formula & space group & system & theory & remark & result & measured \\
\hline
monoclinic HgAg₄Ge₂S₇ & Cc & - & r2SCAN+rVV10 & - & S vacancy formation energy E_vac at the surface 0.68 eV & - \\
trigonal Mn₄Se₃Br₂ & P3̄m1 & - & r2SCAN+rVV10 & - & maximum on-site magnetic moment 4.42 μB; magnetisation μ_0M 0.00 T; energy change from FM to the most stable non-FM ordering -74.7 meV per magnetic atom & - \\
W6PoSe6S5 & P31m & - & DFT (r2SCAN) & - & optical dielectric constant calculated with r2SCAN 11.60 & - \\
tetragonal Al₅BeMg₉Cu₄LiTe₂₀ & I4̄ & - & r2SCAN+rVV10 & - & calculated energy band gap 2.20 eV & - \\
monoclinic Ir₂Ba₇O₁₃ & C2 & - & DFT (r2SCAN) & - & formation enthalpy -2.28 eV atom⁻¹ & - \\
orthorhombic ordered Mg₀.₄Cd₀.₂Zn₀.₄S & Pmm2 & - & hybrid DFT (HSE06) & - & calculated energy band gap 3.16 eV & - \\
CuHg2InS4 & Pmn21 & (110) surface & DFT (r2SCAN) & - & ionization energy 5.36 eV & - \\
tetragonal ZnCa₂N₂ & I4/mmm & - & r2SCAN+rVV10 & - & net magnetization 0.00 μB/atom & - \\
Cs2MgTe2 & Ibam & - & hybrid DFT (HSE06) & - & calculated smallest valence-to-conduction band separation at the same k-point 3.38 eV; calculated E_g (with SOC) 3.08 eV & - \\
CaF2 & P42/mnm & - & hybrid DFT (HSE06) & - & formation enthalpy -4.03 eV atom⁻¹ & CaF2 (Fm-3m): formation enthalpy -1228 kJ/mol, or -4.2425 eV/atom (298 K) \\
monoclinic Nb₈TiC₆As₄ & P2/m & - & DFT (r2SCAN) & - & net magnetization 0.00 μB/atom & - \\
rhombohedral ordered CdTe₀.₁₂₅S₁.₈₇₅ & R3 & - & the study of doping limits (r2SCAN+rVV10, against HSE06's band edges) & - & p-type pinning energy relative to the VBM -0.08 eV; n-type doping limit below the conduction band minimum 1.27 eV & - \\
orthorhombic Ag₂CaSiS₄ & I222 & - & HSE06 with spin-orbit coupling & - & ΔE_g (smallest vertical gap minus band gap, HSE06 with SOC) 0.55 eV; HSE06 energy gap without minus with spin-orbit interaction 0.01 eV & - \\
triclinic Cs₂PtTeO₃Cl₂ & P1̄ & - & r2SCAN+rVV10 & - & net magnetization 0.00 μB/atom & - \\
BaCuSi & P213 & - & DFT (PBEsol) & - & V/N 23.2 Å3/atom & - \\
rhombohedral Cd₂SiO₄ & R3̄ & - & the study of doping limits (r2SCAN, against HSE06's band edges) & - & p-type pinning energy relative to the VBM 2.02 eV; n-type doping limit below the conduction band minimum -0.40 eV & - \\
hexagonal RbF & P6₃/mmc & non-spin-polarized & DFT (r2SCAN) & - & calculated energy band gap 6.15 eV & RbF (NaCl structure, Fm-3m): band gap 10.3 eV \\
trigonal ZnAu₂ & P3̄m1 & - & DFT (r2SCAN) & - & net magnetization 0.00 μB/atom & - \\
trigonal BiYAsI₃ & P3 & - & r2SCAN+rVV10 & - & formation enthalpy -1.03 eV atom⁻¹ & - \\
Cu3TaTeSeS2 & Cm & - & HSEsol & - & calculated smallest valence-to-conduction band separation at the same k-point 2.88 eV; ρ_calc 5.97 g/cm^3 & - \\
trigonal SrLi₂O₂ & P3̄m1 & - & hybrid DFT (HSE06) & - & formation enthalpy -2.17 eV atom⁻¹ & - \\
tetragonal Ti₉N₁₀ & P4̄ & - & DFT (r2SCAN) & - & compression modulus 259 GPa & - \\
monoclinic Y₂Si₂O₇ & P2/c & - & r2SCAN+rVV10 & - & ρ_calc 4.20 g/cm^3; formation energy with respect to competing phases 43 meV/atom; energy of cohesion 6.99 eV atom⁻¹ & Y2Si2O7 (phase not stated): density 4.06 g/cm³ \\
Pu2C3-type La₂C₃ & - & (111) surface & DFT (r2SCAN) & perhaps lowered by a distortion & γ_surf 1.03 J m⁻² & - \\